harmonic transition-state theory on RPBE//rev-vdW-DF2 predicts that the reaction Mo(C6H6)(CO)3* → Mo(cyclo[CCHCHCHCHCH])(CO)3* + H* on Mo(110) precovered with 11.4 O per nm² (simulation cell of 1.75 nm² in the surface plane) (remark: the layer has a lower arrangement that the search missed; the layer rearranges into a higher form than its reference, and a lower one may exist) has a log10 of the backward rate constant in s⁻¹ (300 °C, per site at unit coverages) of -6.6 and a log10 of the reaction probability per collision from the gas (300 °C, if the layer doesn't block it) of -34.5.